{"formula": "calcium-doped ZrO2 in the polar Pca2_1 phase, Ca on 3.12% of cation sites with compensating V_O on 1.56% of O sites", "case": "(001) film at -3% biaxial strain, one quasi-random Zr31CaO63 cell, single domain, axis 1 the long one and 3 along the polarization as counted from fluorite", "xc": "r2SCAN+rVV10", "remark": "not checked against measurements; functionals disagree widely", "piezoelectric modulus d33,f of a laterally clamped film along the surface normal [pm/V]": -1.31}
{"formula": "magnesium-doped HfO2 in the polar Pca2_1 phase, Mg on 3.12% of cation sites with compensating V_O on 1.56% of O sites", "case": "(001) film at -2% biaxial strain, one quasi-random Hf31MgO63 cell, single domain, axis 1 the long one and 3 along the polarization as counted from fluorite", "xc": "DFT-LDA", "remark": "not checked against measurements", "piezoelectric modulus d33,f of a laterally clamped film along the surface normal [pm/V]": -1.73}
{"formula": "polar orthorhombic (Pca21) ZrO2 with Gd on 6.25% of the cation sites and compensating vacancies on 1.56% of the O sites", "case": "(111) film at +1% biaxial strain, one quasi-random Zr30Gd2O63 cell, single domain, axis 1 the long one and 3 along the polarization as counted from fluorite", "xc": "DFT-LDA", "remark": "not checked against measurements", "piezoelectric modulus d33,f of a laterally clamped film along the surface normal [pm/V]": 2.51}
{"formula": "polar o-phase of ZrO2 (Pca2₁)", "case": "(111) film at +1% biaxial strain, single domain, axis 1 the long one and 3 along the polarization as counted from fluorite", "xc": "r²SCAN", "remark": "not checked against measurements", "piezoelectric modulus d33,f of a laterally clamped film along the surface normal [pm/V]": -2.01}
{"formula": "polar orthorhombic (Pca21) ZrO2 with Ba on 3.12% of the cation sites and compensating vacancies on 1.56% of the O sites", "case": "(111) film at -1% biaxial strain, one quasi-random Zr31BaO63 cell, single domain, axis 1 the long one and 3 along the polarization as counted from fluorite", "xc": "r²SCAN", "remark": "not checked against measurements", "piezoelectric modulus d33,f of a laterally clamped film along the surface normal [pm/V]": -3.81}
{"formula": "cation-deficient wurtzite Al0.75Sc0.25N with 2.08% of cation sites vacant to compensate Zr on 6.25% of cation sites", "case": "(0001) film at -1% biaxial strain, one quasi-random Al32Sc12Zr3N48 cell, single domain", "xc": "r2SCAN+rVV10", "remark": "this method missed its lab check", "piezoelectric modulus d33,f of a laterally clamped film along the surface normal [pm/V]": 10.78}
{"formula": "wurtzite AlN doped with 8.33% Y on the cation sites", "case": "(0001) film at -2% biaxial strain, one quasi-random Al44Y4N48 cell, single domain", "xc": "r²SCAN", "remark": "the same calculation in r2SCAN+rVV10 missed its lab check", "piezoelectric modulus d33,f of a laterally clamped film along the surface normal [pm/V]": 3.43}
{"formula": "wurtzite Al0.67Sc0.33N doped with 16.7% B on the cation sites", "case": "(0001) film at +1% biaxial strain, one quasi-random Al24Sc16B8N48 cell, single domain", "xc": "r²SCAN", "remark": "the same calculation in r2SCAN+rVV10 missed its lab check", "piezoelectric modulus d33,f of a laterally clamped film along the surface normal [pm/V]": 13.50}